[DFT-PBEsol] In2AlP2Sb in P3m1, Se substituting for P (next to 1 Al and 3 In), 1 in 8: near-Fermi-level density of states (DOS, window half-width ≈ 0.4 eV) = 0.183 states/eV per atom
[DFT-PBE] Al12 Mo1 Ta1 W1 Zr1 in Pmm2 (remark: doubtful: it includes the strain energy of another functional's geometry): enthalpy of formation = -0.30 eV atom⁻¹
[PBE+D2] zinc-blende Si₀.₅Ge₀.₅(110) surface, 5.9 Å film, hydrogen-capped: ionisation energy = 4.70 eV
[DFT-PBE] L12 NiPt₃ in Pm-3m: magnetization M = 0.24 μB/atom
[DFT-PBEsol] As1 In1 in P3m1, neutral v_In, 36-atom cell: largest single-site spin moment (m_max) = 0.052 Bohr magnetons
[mBJ] Bi1 Na1 O1 S1 in I4₁md: me* = 0.46 m0
[DFT-PBE] C1 O1 V2(11-20) surface in R-3m, 8.7 Å film: calculated energy gap = 0.00 eV
[PBE0@PBE] B1 Cs1 Se3(001) surface in P2₁/c, 5.9 Å film: ionisation energy = 5.56 eV
[HSE06@PBE] Ga2 In1 N3(100) surface in Cmc2₁, 9.9 Å film: calculated min. direct gap = 2.347 eV
[RPBE] beta-PtI₂(010) surface, 12.8 Å film: ionisation energy = 5.38 eV
[DFT-HSE06] ordered CdS₀.₄Se₀.₂Te₀.₄ in Cm, Cl_S (site 2 of 2), 1 in 6: calculated widest DOS gap near the Fermi level EF = 0.733 eV, calculated energy separation between the highest filled and lowest empty states = 0.000 eV
[DFT-PBE] C2 Mo1 Ta1 in P-6m2, N_C, 1 in 24: near-Fermi-level density of states (DOS, window half-width ≈ 0.4 eV) = 0.482 states/eV per atom
[optB88-vdW] F1 Hf1 N1(100) surface in Pmn2₁, 5.0 Å film: surface formation energy = 2.22 J m⁻²
[DFT (LDA)] Li16 N8 Nb2 O1 in R-3, neutral Oᵢ, 27-atom cell: calculated widest DOS gap near the Fermi level EF = 2.804 eV, calculated energy separation between the highest filled and lowest empty states = 2.804 eV
[DFT-PBEsol] NiCuO4 in Imma, (110) surface, 7.9 Å film: surface formation energy = 0.88 J m⁻²
[DFT-PBEsol] B3N2P in P3m1: elastic stiffness constant C33 = 668.8 GPa, elastic stiffness constant C44 = 179.9 GPa, isotropic Poisson ratio (VRH) = 0.201, estimated Vickers hardness (empirical correlation) = 28.60 GPa, longitudinal wave velocity of the polycrystalline aggregate = 12.36 km s⁻¹, polycrystalline transverse sound velocity = 7.564 km s⁻¹
[DFT-PBE] As1 Bi1 Ga1 In1(11-20) surface in R3m, 8.9 Å film: CBM depth below vacuum = 3.94 eV
[DFT-PBEsol] Ce2NAs, (11-20) film, about 8 Å thick (on the ordered crystal's own axes), with Y for the outermost Ce: magnetization M = 0.17 μB/atom
[DFT-PBE] Cd1 Li4 P2(11-20) surface in R-3m, 6.6 Å film (remark: doubtful): shortest interatomic distance = 2.367 Å
[RPBE] Nb1 O4 Ti1(100) surface in I-4m2, 5.9 Å film (remark: doubtful: it includes the strain energy of another functional's geometry): surface formation energy = 0.59 J m⁻²
[PBE+D3(BJ)] Se in P3₁21, As_Se, 1 in 27: a-axis lattice constant = 4.104 Å, c lattice constant = 5.140 Å, average distance from the dopant site to its 2 nearest neighbors = 2.498 Å, relative change in volume per atom = -1.553 %
[HSE03] thortveitite-type Y₂Si₂O₇(110) surface, 10.7 Å film: CBM depth below vacuum = 1.68 eV
[DFT-PBE] Al3 Ga1 In2 N6 in P3m1, neutral v_N (site 6 of 6), 36-atom cell, from the pure elements: energy of formation = 1.13 eV
[DFT-PBEsol] F2 H2 K2 Mg1(001) surface in I4/mmm, 19.9 Å film: CBM depth below vacuum = 0.69 eV